First-principles data

low quartz (silicon(IV) oxide), silicon-site scandium (ScSi), charge 0, spin 1/2, about C1 symmetry, nucleus: Si with 4 O at 1.60 to 1.63 Å, 3.47 Å from the atom with the most spin / hybrid DFT (HSE06) (remark: HSE06, which gave the structure, may spread the hole too far; the isotropic part lacks core polarization) / principal ²⁹Si hyperfine value (smallest in size): 2.21 MHz / principal ²⁹Si hyperfine value (middle in size): 3.44 MHz / principal ²⁹Si hyperfine value (largest in size): 3.58 MHz